crystal & symmetry & method & remark & E_form [eV/atom] \\
\hline
Sr2ScNbO6 & Fm-3m & WC & doubtful: it includes the strain energy of another functional's geometry & -3.31 \\